First-principles data

[DFT-PBEsol] PtSiV in P63/mmc, #194, +0.75% biaxial strain in the (0001) plane: density of states within about 0.2 eV of the Fermi level = 0.984 states/eV per atom, spin polarisation near the Fermi level = 7.72 %, largest spin moment on one atom = 0.359 μB, energy relative to the unstrained cell = 2.061 meV/atom, mean in-plane stress, positive in tension = 3.271 GPa
[LDA+U] ErS2 in P4/nmm, #129 (remark: doubtful: the run may have ended in a false, metastable or unconverged electronic or spin state): density of states within about 0.2 eV of the Fermi level = 0.696 states/eV per atom, spin polarisation near the Fermi level = -80.87 %
[DFT-PBEsol] MoP4Ta2W in P3m1, #156: density of states within about 0.2 eV of the Fermi level = 0.407 states/eV per atom
[DFT-PBE] C4Si2TaTi in P3m1, #156: density of states within about 0.2 eV of the Fermi level = 0.282 states/eV per atom
[DFT-PBEsol] Tl in P63/mmc, #194, +1% biaxial strain in the (0001) plane: density of states within about 0.2 eV of the Fermi level = 0.415 states/eV per atom, mean Fermi velocity = 11.31 10⁵ m/s, mean in-plane stress, positive in tension = 0.573 GPa
[DFT-PBEsol] GePd3Ru3Si2 in P-6, #174: density of states within about 0.2 eV of the Fermi level = 0.947 states/eV per atom, spin polarisation near the Fermi level = -0.75 %, largest spin moment on one atom = 0.076 μB
[DFT (r2SCAN)] SnTe in Fm-3m, #225, on the lattice of GeTe (remark: doubtful): density of states within about 0.2 eV of the Fermi level = 0.089 states/eV per atom
[DFT (LDA)] tetragonal BMo, -2.4% biaxial strain in the (001) plane, other dimensions held (remark: doubtful: the average over energy may be far from the value at the Fermi level itself, and can even change the other way): density of states within about 0.2 eV of the Fermi level = 0.302 states/eV per atom
[r²SCAN+rVV10] S3SeTaW, 2D slab, +1% uniaxial strain in its plane, at right angles to a shortest lattice vector: density of states within about 0.2 eV of the Fermi level = 0.437 states/eV per atom
[DFT-PBEsol] Ga4PSb3 in Pmm2, #25, on the lattice of In4PSb3 (remark: doubtful): density of states within about 0.2 eV of the Fermi level = 0.046 states/eV per atom
[DFT (LDA)] NbRu2Ta in P4/mmm, #123: density of states within about 0.2 eV of the Fermi level = 0.890 states/eV per atom
[DFT-PBEsol] GdHgPb in P63/mmc, #194 (remark: doubtful): density of states within about 0.2 eV of the Fermi level = 0.497 states/eV per atom, spin polarisation near the Fermi level = -14.78 %
[DFT-PBEsol] L12 FeNi3, +2% biaxial strain in the (001) plane: density of states within about 0.2 eV of the Fermi level = 0.770 states/eV per atom, spin polarisation near the Fermi level = -59.49 %, largest spin moment on one atom = 2.850 μB, energy relative to the unstrained cell = 6.854 meV/atom, mean in-plane stress, positive in tension = 4.984 GPa; vs measured: unstrained Fe0.25Ni0.75 (Pm-3m): ordered moment 3.1 μB (single crystal, for Fe, 300 K, atomically ordered, neutron scattering)
[DFT (r2SCAN)] L1₂-ordered AgPt3, -1.5% uniaxial strain along [001]: density of states within about 0.2 eV of the Fermi level = 0.878 states/eV per atom, mean Fermi velocity = 4.358 10⁵ m/s, energy relative to the unstrained cell = 1.322 meV/atom, uniaxial stress, positive in tension = -1.630 GPa
[DFT-PBEsol] Nb3Au in Pm-3n: density of states within about 0.2 eV of the Fermi level = 1.403 states/eV per atom
[DFT-PBEsol] HfZrWC in P-6m2: density of states within about 0.2 eV of the Fermi level = 0.885 states/eV per atom